Q: What does r2SCAN+rVV10 give for H2 adsorbed on a full inhibitor layer of butanethiol (bound by BuSH + OH* → C4H9S* + H2O; 3.8 per nm²) on non-crystalline RuO2 skin on Ru(0001) carrying 3.8 OH groups per nm² (native oxide of ruthenium, modelled) (supercell area of 1.57 nm²) (remark: a structure isn't fully relaxed; one patch of a glass that a learned potential made)?
A: The nearest-neighbour distance from the molecule's H to surface Ru is 1.73 Å, the relative lengthening of the adsorbate's most stretched H-H bond on adsorption is 13 % and the Bader net charge of the adsorbate is 0.06 e.

Task: estimate the r2SCAN+rVV10 result for methoxo(methyl)bis(methylcyclopentadienyl)hafnium adsorbed on Ru(0001)-(1×1)-H with H in fcc sites (supercell area of 1.01 nm²) (remark: crowded by its periodic images).
Answer: nearest-neighbour distance from the molecule's H to surface Ru 2.79 Å and Bader net charge of the adsorbate 0.00 e